nitrided SiO2 on Si(001), Si atom (bonded to 4 O at 1.60 to 1.63 Å; bonded to the added O; 2.2 Å into the amorphous SiO2 from the interface) at an N dangling bond (backed by two Si) with O in place of the N (charge 0; 1.9 Å into the amorphous SiO2 from the interface) in a stack by PBEsol ΔSCF on HSE06 geometries (remark: atoms' shifts narrowly missed their lab check; one small model of the interface; the frozen core made Si's shifts 12% too large in test molecules) => Si 2p binding energy shift with respect to the same atom without the defect 0.42 eV, initial-state Si 2p binding energy shift relative to the same atom in the defect-free structure 0.32 eV, contribution of final-state screening to the silicon 2p XPS shift compared with the same atom without the defect 0.10 eV
Si-I, Si interstitial (Si_i), charge +2, atom: Si with 10 Si at 2.46 to 2.78 Å, part of the defect by r2SCAN ΔSCF (remark: such values missed their lab check; one k-point can split like atoms by about 0.3 eV; the frozen core may make Si's shifts 10 to 20% too large) => Si 2p core-level binding energy shift from the defect-free crystal 1.95 eV, initial-state Si 2p binding-energy shift with respect to the pristine crystal 2.02 eV, ΔEB(Si 2p) due to final-state effects (vs. the pristine host) -0.07 eV
Si3N4 on (001)-oriented Si, Si atom (bonded to 3 Si at 2.43 to 2.50 Å; 2.5 Å from the defect's centre; 2.0 Å into the Si from the interface) at a Si vacancy with added 2 H (charge -1; spin moment 1 μB; 4.3 Å into the Si from the interface) in a stack by r2SCAN ΔSCF on HSE06 geometries (remark: atoms' shifts narrowly missed their lab check; one small model of the interface; the mean of any spin-split line; the frozen core made Si's shifts 12% too large in test molecules) => Si 2p binding energy shift with respect to the same atom without the defect -1.12 eV
Si4O5N2 on (001)-oriented Si, Si atom (bonded to 3 O at 1.61 to 1.64 Å and 1 Si at 2.40 Å; bonded to the added O; 0.3 Å into the Si from the interface) at interstitial O (charge 0; 0.9 Å into the Si from the interface) in a stack by r2SCAN ΔSCF on HSE06 geometries (remark: atoms' shifts narrowly missed their lab check; one small model of the interface; the frozen core made Si's shifts 12% too large in test molecules) => silicon 2p core-electron binding energy relative to its average inside the Si with the defect absent 2.63 eV
nitrided SiO2 layer on (11-20)-oriented 4H-SiC, Si atom (bonded to 1 O at 1.62 Å, 1 N at 1.75 Å and 2 C at 1.87 Å; 0.7 Å into the 4H-SiC from the interface) in a stack by PBEsol ΔSCF on HSE06 geometries (remark: atoms' shifts narrowly missed their lab check; one small model of the interface; the frozen core made Si's shifts 12% too large in test molecules) => Si 2p BE shift (reference: mean peak position inside the 4H-SiC) 0.86 eV, initial-state Si 2p binding-energy shift, referenced to the average in the 4H-SiC interior 0.38 eV, ΔBE(Si 2p) from final-state screening (vs. 4H-SiC interior average) 0.48 eV
HfO2/SiO2/Si(001), Si atom (bonded to 1 O at 1.66 Å and 3 Si at 2.33 to 2.43 Å; 5.1 Å from the defect's centre; 0.5 Å into the Si from the Si/SiO2 interface at the channel's upper face) at interstitial H (charge +1; 0.9 Å into the Si from the Si/SiO2 interface at the channel's upper face) in a stack by HSE06 ΔSCF (remark: atoms' shifts narrowly missed their lab check; one small model of the interface; the frozen core made Si's shifts 12% too large in test molecules) => silicon 2p core-electron binding energy relative to its average inside the Si with the defect absent 1.43 eV
a-HfO2/a-SiO2 capacitor with TiN(001) top and bottom electrodes and an extra 1.7 O atoms per nm², Si atom (bonded to 4 O at 1.59 to 1.65 Å; 4.1 Å into the amorphous SiO2 from the electrode's outer plane) in a stack by r2SCAN ΔSCF (remark: atoms' shifts narrowly missed their lab check; one small model of the interface; the shift's zero is unsure by a few tenths of an eV; the frozen core made Si's shifts 12% too large in test molecules) => silicon 2p binding energy minus its average over the amorphous SiO2 region 3 to 5.5 Å away from the metal 0.56 eV
α-quartz SiO2 (P3_221), O–Zr defect pair (O_i–Zr_Si), charge -2, atom: Si with 5 O at 1.68 to 1.78 Å, 1.7 Å from the defect by HSE06 ΔSCF on r2SCAN geometries (remark: such values missed their lab check; the frozen core may make Si's shifts 10 to 20% too large) => Si 2p core-level binding energy shift from the defect-free crystal -2.22 eV